Calculated properties

When the gas-phase dissociative ionization e⁻ + ZnH(iPr) → Zn(iPr) + H⁺ + 2 e⁻ is calculated with r²SCAN-D4//ωB97X-D3(BJ) (remark: not checked against measurements), the E_th (thermochemical, 0 K) is 16.75 eV.